Crystal  Symmetry  System  Theory  Remark  Result
InGaAs2  -  recoiling Ga atom, CuAu-ordered zinc blende structure, bonded to 4 As, 144-atom cell at 0 K, kicked along [-0.41 -1 -0.02], 41° from pointing at a bonded neighbour, on a line that passes 1.3 Å from the As atom 4.7 Å ahead, one trajectory after a recoil of 24.8 eV  HSE06 on r2SCAN geometries  not checked against measurements  stored energy E_stored of the displacement damage after structural relaxation 5.66 eV
Sb2Te3  -  Sb primary knock-on atom (PKA), quintuple-layer tetradymite, 6 bonded Te, 140 atoms at 0 K with the r2SCAN+rVV10 lattice, PKA direction roughly 3° from [000-1], 49° from pointing at a bonded neighbour, its line passing 2.3 Å from the Sb atom 4.0 Å ahead  r2SCAN molecular dynamics  not checked against measurements  excess energy of the relaxed damaged cell over the undamaged cell following a recoil of 5.76 eV 2.77 eV; excess energy of the relaxed damaged cell over the undamaged cell following a recoil of 6.91 eV 2.76 eV
GaSb  F-43m, no. 216  Sb primary knock-on atom (PKA), one 13.1 eV recoil event along [0.75 0.4 1] in a 144-atom cell at 0 K, 4-fold coordinated by Ga, launched 54° from the vector to a bonded neighbour, initial line of flight passing 1.4 Å from the Sb atom 4.1 Å ahead  PBEsol on r2SCAN geometries  not checked against measurements  stored energy E_stored of the displacement damage after structural relaxation 1.22 eV
Al2O3  -  Al primary knock-on atom (PKA), corundum lattice, primary knock-on atom with 6 bonds to O, 190-atom simulation cell at 0 K, initial velocity along [0.22 -0.47 0.25 1], 41° off the direction of a bond partner, impact parameter 0.7 Å for the Al atom 2.6 Å ahead, one run at a recoil energy of 39.1 eV  RPBE on r2SCAN geometries  not checked against measurements  stored energy E_stored of the displacement damage after structural relaxation 3.76 eV
WS2  -  W primary knock-on atom (PKA), 2H phase, CN = 6 (S), 150-atom supercell, T = 0 K, r2SCAN+rVV10 lattice parameters, v₀ ∥ [-1 0.73 0.27 -0.02], 55° from a bond axis, miss distance 0.8 Å to the W atom 3.1 Å ahead  r2SCAN molecular dynamics  not checked against measurements  excess energy of the relaxed damaged cell over the undamaged cell following a recoil of 51.4 eV 13.58 eV
SiC  P6_3mc, no. 186  C primary knock-on atom (PKA), 4H polytype, single trajectory of a 97.2 eV PKA on one of the inequivalent sites, coordinated by 4 Si, 192-atom supercell at 0 K, recoil direction about 3° from [0001] and 68° from the direction to a bonded neighbor, impact parameter 0.2 Å with the Si atom 3.1 Å ahead  RPBE on r2SCAN geometries  not checked against measurements  stored energy E_stored of the displacement damage after structural relaxation 16.75 eV
WSe2  -  recoiling Se atom, 2H polytype, bonded to 3 W, 150-atom cell at 0 K, at r2SCAN+rVV10's lattice, kicked along [-0.11 -0.89 1 -0.55], 104° from pointing at a bonded neighbour, on a line that passes 1.2 Å from the Se atom 4.9 Å ahead, one trajectory after a recoil of 11.9 eV  HSE06 on r2SCAN geometries  not checked against measurements  stored energy E_stored of the displacement damage after structural relaxation 6.87 eV
GaN  P6_3mc, no. 186  Ga primary knock-on atom (PKA), hexagonal wurtzite lattice, struck atom bound to 4 nitrogen atoms, cell of 192 atoms at 0 K, knocked towards one of them at roughly 3° to the bond line, 3° from heading straight for a bonded atom and 108° from the hexagonal axis, initial line of flight missing the nitrogen atom 1.9 Å ahead by 0.1 Å, a single recoil of 27.1 eV  RPBE on r2SCAN geometries  not checked against measurements  stored energy E_stored of the displacement damage after structural relaxation 13.81 eV
MoS2  -  Mo primary knock-on atom (PKA), 2H phase, S coordination 6, 150 atoms, 0 K, r2SCAN+rVV10 a and c, Miller-Bravais recoil direction [1 -0.71 -0.29 -0.73], 24° from the nearest bond, impact parameter 1.0 Å relative to the S atom 2.2 Å ahead, one trajectory, recoil energy 20.6 eV  RPBE on r2SCAN geometries  not checked against measurements; run without spin, though a magnetic state lies lower  stored energy E_stored of the displacement damage after structural relaxation 8.50 eV
BN  F-43m, no. 216  N primary knock-on atom (PKA), PKA bonded to 4 B, 184-atom supercell, 0 K, recoil along [0.17 -1 0.01], 48° from the direction to a bonded neighbor, impact parameter 0.6 Å relative to the N atom 3.6 Å ahead  r2SCAN molecular dynamics  not checked against measurements  excess energy of the relaxed damaged cell over the undamaged cell following a recoil of 29.7 eV 15.42 eV
HfO2  -  Hf primary knock-on atom (PKA), monoclinic baddeleyite, a < b < c, β = 99°, 7-fold coordinated by O, 192-atom cell at 0 K, recoil about 3° off [-100] and 46° from the nearest bond direction, path passing 0.9 Å from the O atom 3.4 Å ahead, single trajectory at 46.9 eV recoil energy  HSE06 on r2SCAN geometries  not checked against measurements  stored energy E_stored of the displacement damage after structural relaxation 12.08 eV
Si2N2O  -  N primary knock-on atom (PKA), sinoite phase, lattice parameters c < b < a, knock-on atom bound to 3 Si, supercell of 200 atoms at 0 K, launched with 17.2 eV in the [-0.17 1 -0.64] direction, 54° from head-on toward a bonded neighbour, Si atom 1.0 Å ahead and 1.4 Å off the launch line, single run  RPBE on r2SCAN geometries  not checked against measurements  stored energy E_stored of the displacement damage after structural relaxation 6.64 eV
InGaZnO4  -  recoiling O atom, layered, Ga/Zn-ordered structure, axes b < a < c, bonded to 1 Ga and 3 In, 182-atom cell at 0 K, kicked along [-1 0.49 -0.37], 60° from pointing at a bonded neighbour, on a line that passes 0.8 Å from the Zn atom 3.7 Å ahead, one trajectory after a recoil of 20.6 eV  RPBE on r2SCAN geometries  not checked against measurements; may depend on the k-points and the cell's size  stored energy E_stored of the displacement damage after structural relaxation 5.66 eV
SiO2  -  Si primary knock-on atom (PKA), α-quartz structure, PKA coordinated by 4 O, 180-atom supercell, T = 0 K, recoil direction ~3° from [11-20] and 56° from the direction to a bonded neighbor, impact parameter 0.3 Å to the Si atom 4.9 Å ahead, single trajectory at a PKA energy of 35.7 eV  PBEsol on r2SCAN geometries  not checked against measurements  stored energy E_stored of the displacement damage after structural relaxation 6.67 eV